Within r2SCAN with semicore states, an O atom (bonded to 2 In and 2 Zn at 1.96 to 2.30 Å) in a-In-Zn-O (cation ratio In:Zn = 1:5) (quenched sample no. 2, free of defects) (remark: such values missed their lab check; a learned potential made the glass) is found to have a C_Q (e²qQ/h) of ¹⁷O of 1.67 MHz.
Within LAK on r2SCAN geometries, an O atom (bonded to 2 Ga and 1 Zn; 3.04 Å from the defect) at an O vacancy (charge 0; the missing O was bonded to 2 In and 1 Ga; nearest metals In at 1.7 Å, In at 2.1 Å, Ga at 2.4 Å, Ga at 3.1 Å and Ga at 3.4 Å) in a-InGaZnO$_{4}$ (cooling rate 270 K/ps) (remark: such values missed their lab check; a learned potential made the glass; the structure isn't a minimum in HSE06) is found to have a C_Q (e²qQ/h) of ¹⁷O of 4.14 MHz.
An O atom (bonded to 1 In and 2 Ga at 1.86 to 2.20 Å) in a-In–Ga–Zn–O with cation ratio In:Ga:Zn = 2:2:1 (quenched sample no. 2, free of defects) was studied in LAK on r2SCAN geometries (remark: such values missed their lab check; a learned potential made the glass; the sign means little, as η is near 1), where its C_Q (e²qQ/h) of ¹⁷O equals -2.30 MHz.
Within LAK on r2SCAN geometries, an O atom (bonded to 3 In and 1 Ga; to 2 In and 1 Ga without the defect; 2.56 Å from the defect) at an O vacancy (charge +2; the missing O was bonded to 1 In and 2 Ga; nearest metals In at 2.0 Å, Ga at 2.6 Å, Ga at 2.7 Å, Zn at 3.1 Å and Zn at 3.3 Å) in a-In–Ga–Zn–O with cation ratio In:Ga:Zn = 2:1:1 (remark: such values missed their lab check; a learned potential made the glass) is found to have a C_Q (e²qQ/h) of ¹⁷O of 2.73 MHz.
An O atom (bonded to 3 Ga; 2.64 Å from the defect) at an O vacancy (charge +2; the missing O was bonded to 1 In and 2 Ga; nearest metals Ga at 1.8 Å, In at 2.3 Å, Ga at 2.7 Å, Ga at 2.8 Å and In at 3.2 Å) in a-In-Ga-O (cation ratio In:Ga = 1:1) was studied in r²SCAN (remark: such values missed their lab check; a learned potential made the glass; includes a lasting rearrangement of the glass), where its C_Q (e²qQ/h) of ¹⁷O equals 5.60 MHz and its quadrupolar asymmetry equals 0.58.
Within LAK on r2SCAN geometries, an O atom (bonded to 2 In and 2 Ga; to 1 In, 2 Ga and 1 Zn without the defect; 2.62 Å from the defect) at interstitial H (charge -1; as H on metal; nearest metals Zn at 1.7 Å, Ga at 1.7 Å, Zn at 2.3 Å, Zn at 2.7 Å and Ga at 3.1 Å) in amorphous In-Ga-Zn oxide (In:Ga:Zn = 4:1:1) (remark: such values missed their lab check; a learned potential made the glass; usually not the lowest form at this charge) is found to have a C_Q (e²qQ/h) of ¹⁷O of 2.87 MHz.
An O atom (bonded to 1 In, 2 Ga and 1 Zn at 1.85 to 2.24 Å) (the higher in coupling of 2 such) in a-In–Ga–Zn–O with cation ratio In:Ga:Zn = 1:2:1 (quenched sample no. 1, free of defects) was studied in HSE06 on r2SCAN geometries (remark: such values missed their lab check; a learned potential made the glass; the sign means little, as η is near 1), where its C_Q (e²qQ/h) of ¹⁷O equals 2.91 MHz.
Within r²SCAN, an O atom (bonded to 2 In and 2 Ga; to 1 In and 2 Ga without the defect; 2.84 Å from the defect) at an O vacancy (charge 0; the missing O was bonded to 3 In and 1 Ga; nearest metals Ga at 1.5 Å, In at 1.8 Å, In at 2.4 Å, In at 3.3 Å and Ga at 3.3 Å) in a-In-Ga-O (cation ratio In:Ga = 3:1) (remark: such values missed their lab check; a learned potential made the glass) is found to have a C_Q (e²qQ/h) of ¹⁷O of 3.58 MHz and a quadrupolar asymmetry of 0.30.
An O atom (bonded to 2 In and 1 Zn; to 2 In and 2 Zn without the defect; 2.99 Å from the defect) at an O vacancy holding one H (charge -1; as H on metal; the missing O was bonded to 2 In and 1 Zn; nearest metals Ga at 1.1 Å, Zn at 1.8 Å, Zn at 2.0 Å, In at 3.3 Å and Zn at 3.4 Å) in a-In–Ga–Zn–O with cation ratio In:Ga:Zn = 3:1:1 was studied in r²SCAN (remark: such values missed their lab check; a learned potential made the glass; it may ionize in a larger cell; metals trap two of the electrons, and in HSE06 such forms are almost never as stable as charge +1), where its C_Q (e²qQ/h) of ¹⁷O equals -3.70 MHz and its quadrupolar asymmetry equals 0.47.
Within r²SCAN, an O atom (bonded to 1 In, 1 Ga and 1 Zn; 3.58 Å from the defect) at an O vacancy (charge 0; the missing O was bonded to 2 In and 2 Zn; nearest metals In at 1.7 Å, In at 2.2 Å, Zn at 2.2 Å, Zn at 2.6 Å and In at 3.4 Å) in a-In–Ga–Zn–O with cation ratio In:Ga:Zn = 4:2:3 (remark: such values missed their lab check; a learned potential made the glass) is found to have a C_Q (e²qQ/h) of ¹⁷O of 5.01 MHz and a quadrupolar asymmetry of 0.28.
An O atom (neighbours Zn at 1.84 Å (which has 3 O), Zn at 2.01 Å (5 O), In at 2.18 Å (6 O), In at 2.22 Å (6 O); 3.13 Å from the defect) at an O vacancy (charge +2; the missing O was bonded to 1 Ga and 2 Zn; nearest metals Zn at 2.4 Å, Zn at 2.5 Å, Ga at 2.7 Å, In at 2.9 Å and Ga at 3.4 Å) in amorphous In-Ga-Zn oxide (In:Ga:Zn = 5:1:3) was studied in r²SCAN (remark: such values missed their lab check; a learned potential made the glass; the sign means little, as η is near 1), where its C_Q (e²qQ/h) of ¹⁷O equals 3.30 MHz and its quadrupolar asymmetry equals 0.89.
Within HSE06 on r2SCAN geometries, an O atom (bonded to 2 In and 1 Zn; to 2 In and 2 Zn without the defect; 3.29 Å from the defect) at an O vacancy (charge +2; the missing O was bonded to 2 In and 1 Ga; nearest metals Ga at 2.4 Å, In at 2.6 Å, Ga at 3.2 Å, In at 3.3 Å and Zn at 3.4 Å) in a-In–Ga–Zn–O with cation ratio In:Ga:Zn = 3:1:2 (remark: such values missed their lab check; a learned potential made the glass) is found to have a C_Q (e²qQ/h) of ¹⁷O of 3.99 MHz.
Within HSE06 on r2SCAN geometries, an O atom (bonded to 3 In and 1 Ga at 2.05 to 2.19 Å) in amorphous In-Ga-Zn oxide (In:Ga:Zn = 10:1:1) (defect-free, quenched sample 3) (remark: such values missed their lab check; a learned potential made the glass) is found to have a C_Q (e²qQ/h) of ¹⁷O of -1.20 MHz.
Within LAK on r2SCAN geometries, an O atom (bonded to 3 Ga; 3.43 Å from the defect) at interstitial H (charge -1; as a hydroxyl; nearest metals Ga at 2.4 Å, Ga at 2.4 Å, Ga at 2.5 Å, Ga at 2.8 Å and Ga at 3.2 Å) in amorphous-phase Ga$_{2}$O$_{3}$ (remark: such values missed their lab check; a learned potential made the glass; metals trap two of the electrons, and in HSE06 such forms are almost never as stable as charge +1; includes a lasting rearrangement of the glass) is found to have a C_Q (e²qQ/h) of ¹⁷O of 3.61 MHz.
An O atom (bonded to 2 Ga and 1 Zn; 3.42 Å from the defect) at an O vacancy holding one H (charge -1; as H on metal; the missing O was bonded to 2 Ga and 1 Zn; nearest metals Ga at 1.4 Å, Zn at 1.5 Å, Ga at 2.1 Å, Zn at 3.1 Å and Ga at 3.3 Å) in amorphous Ga-Zn oxide (Ga:Zn = 2:1) was studied in LAK on r2SCAN geometries (remark: such values missed their lab check; a learned potential made the glass; metals trap two of the electrons, and in HSE06 such forms are almost never as stable as charge +1), where its C_Q (e²qQ/h) of ¹⁷O equals 5.13 MHz.
An O atom (bonded to 2 In and 1 Ga; to 2 In and 2 Ga without the defect; 2.42 Å from the defect) at an O vacancy (charge +2; the missing O was bonded to 1 In and 2 Ga; nearest metals In at 2.2 Å, Ga at 2.2 Å, Ga at 2.3 Å, In at 3.4 Å and Zn at 3.4 Å) in a-In–Ga–Zn–O with cation ratio In:Ga:Zn = 2:3:1 was studied in LAK on r2SCAN geometries (remark: such values missed their lab check; a learned potential made the glass), where its C_Q (e²qQ/h) of ¹⁷O equals 4.10 MHz.
An O atom (bonded to 1 In and 3 Zn; 2.73 Å from the defect) at an O vacancy holding two H (charge 0; as two H on metals; the missing O was bonded to 2 In and 2 Zn; nearest metals In at 2.1 Å, Zn at 2.2 Å, Zn at 2.3 Å, In at 2.3 Å and Zn at 3.3 Å) in a-In-Zn-O (cation ratio In:Zn = 2:1) was studied in r²SCAN (remark: such values missed their lab check; a learned potential made the glass), where its C_Q (e²qQ/h) of ¹⁷O equals -0.86 MHz and its quadrupolar asymmetry equals 0.08.
Within r²SCAN, an O atom (bonded to 4 In at 2.08 to 2.59 Å) in amorphous In-Zn oxide (In:Zn = 5:1) (defect-free, quenched sample 1) (remark: such values missed their lab check; a learned potential made the glass) is found to have a C_Q (e²qQ/h) of ¹⁷O of -4.26 MHz and a quadrupolar asymmetry of 0.85.
Within HSE06 on r2SCAN geometries, an O atom (bonded to 1 In, 1 Ga and 1 Zn at 1.87 to 2.10 Å) in a-In–Ga–Zn–O with cation ratio In:Ga:Zn = 1:1:4 (quenched sample no. 1, free of defects) (remark: such values missed their lab check; a learned potential made the glass) is found to have a C_Q (e²qQ/h) of ¹⁷O of 5.60 MHz.
Within LAK on r2SCAN geometries, an O atom (bonded to 4 Zn; 2.80 Å from the defect) at interstitial H (charge -1; as H on metal; nearest metals Zn at 1.6 Å, Zn at 1.8 Å, Zn at 1.9 Å, Zn at 3.3 Å and Zn at 3.4 Å) in a-Ga-Zn-O (cation ratio Ga:Zn = 1:5) (remark: such values missed their lab check; a learned potential made the glass; usually not the lowest form at this charge) is found to have a C_Q (e²qQ/h) of ¹⁷O of 3.76 MHz.
Within HSE06 on r2SCAN geometries, an O atom (bonded to 1 Ga and 3 Zn; 3.30 Å from the defect) at an O vacancy holding two H (charge 0; as two H on metals; the missing O was bonded to 1 Ga and 3 Zn; nearest metals Ga at 1.9 Å, Zn at 2.0 Å, Zn at 2.0 Å, Zn at 2.3 Å and Ga at 3.4 Å) in a-In–Ga–Zn–O with cation ratio In:Ga:Zn = 1:3:6 (remark: such values missed their lab check; a learned potential made the glass) is found to have a C_Q (e²qQ/h) of ¹⁷O of -3.65 MHz.
An O atom (bonded to 3 In; 3.16 Å from the defect) at an O vacancy (charge 0; the missing O was bonded to 2 In and 2 Zn; nearest metals In at 1.4 Å, Zn at 2.2 Å, Zn at 2.6 Å, Zn at 2.6 Å and In at 2.7 Å) in a-In–Ga–Zn–O with cation ratio In:Ga:Zn = 5:1:6 was studied in r²SCAN (remark: such values missed their lab check; a learned potential made the glass), where its C_Q (e²qQ/h) of ¹⁷O equals 4.75 MHz and its quadrupolar asymmetry equals 0.34.
An O atom (bonded to 2 Ga and 2 Zn; 3.55 Å from the defect) at an O vacancy holding one H (charge -1; as H on metal; the missing O was bonded to 2 In and 1 Ga; nearest metals Ga at 1.8 Å, In at 1.8 Å, In at 2.0 Å, Ga at 3.2 Å and Ga at 3.2 Å) in amorphous In-Ga-Zn oxide (In:Ga:Zn = 1:3:2) was studied in HSE06 on r2SCAN geometries (remark: such values missed their lab check; a learned potential made the glass; it may ionize in a larger cell; metals trap two of the electrons, and in HSE06 such forms are almost never as stable as charge +1), where its C_Q (e²qQ/h) of ¹⁷O equals -2.25 MHz.
An O atom (bonded to 3 In and 1 Zn; 2.57 Å from the defect) at interstitial H (charge +1; as a hydroxyl; nearest metals Zn at 2.5 Å, Zn at 2.5 Å, In at 2.7 Å, In at 2.9 Å and Zn at 3.1 Å) in amorphous In-Zn oxide (In:Zn = 1:2) was studied in LAK on r2SCAN geometries (remark: such values missed their lab check; a learned potential made the glass; includes a lasting rearrangement of the glass), where its C_Q (e²qQ/h) of ¹⁷O equals 0.84 MHz.
Within HSE06 on r2SCAN geometries, an O atom (bonded to 3 In and 1 Zn; 2.62 Å from the defect) at interstitial H (charge -1; as H on metal; nearest metals Zn at 1.7 Å, In at 1.8 Å, Zn at 2.5 Å, In at 2.8 Å and Zn at 3.3 Å) in a-In-Zn-O (cation ratio In:Zn = 1:1) (remark: such values missed their lab check; a learned potential made the glass; usually not the lowest form at this charge) is found to have a C_Q (e²qQ/h) of ¹⁷O of 1.40 MHz.
Within r2SCAN with semicore states, an O atom (bonded to 1 Ga and 3 Zn at 1.93 to 2.06 Å) in a-Ga-Zn-O (cation ratio Ga:Zn = 1:1) (quenched sample no. 2, free of defects) (remark: such values missed their lab check; a learned potential made the glass) is found to have a C_Q (e²qQ/h) of ¹⁷O of 2.23 MHz.
Within HSE06 on r2SCAN geometries, an O atom (bonded to 2 In and 1 Ga; 1.62 Å from the defect) at interstitial H (charge -1; as a hydroxyl; nearest metals In at 2.4 Å, In at 2.6 Å, In at 2.7 Å, In at 2.8 Å and Ga at 3.1 Å) in amorphous In-Ga oxide (In:Ga = 2:1) (remark: such values missed their lab check; a learned potential made the glass; metals trap two of the electrons, and in HSE06 such forms are almost never as stable as charge +1) is found to have a C_Q (e²qQ/h) of ¹⁷O of -3.09 MHz.